| compound | symmetry | system | method | IP [eV] | measured |
|---|---|---|---|---|---|
| Rb₂SiS₃ | #12 | (111̄) face | r²SCAN | 4.51 | - |
| SnS₂ | #227 | (111) face | r²SCAN | 6.02 | SnS2 (P-3m1): ionisation energy = 6.44 eV (single crystal, 300 K, slight surface contamination, possible band bending, XPS) |
| LiNb₅O₈ | #14 | (011) face | r²SCAN | 3.88 | - |
| Mg₁₈Zn₈MnO₂₇ | #166 | (011̄2) face | r²SCAN | 3.36 | - |
| Ba₂HfO₄ | #139 | (001) face | r²SCAN | 3.82 | - |
| Ag₂SnSe₃ | #36 | (100) face | r²SCAN | 5.49 | - |
| α-V₂O₅ | #59 | (001) face | r2SCAN+U | 9.07 | - |
| KBa₄Sb₃O | #140 | (100) face | r2SCAN+rVV10 | 2.57 | - |
| sapphire (Al₂O₃) | - | (0001) face | r²SCAN | 6.63 | - |
| Zr₃Pd₃Sb₄ | #220 | (110) face | r2SCAN+rVV10 | 4.68 | - |
| CsLaCdS₃ | #63 | (010) face | r²SCAN | 3.70 | - |
| ordered ZnSe₀.₅S₀.₅ | #115 | (112) face | r²SCAN | 6.10 | - |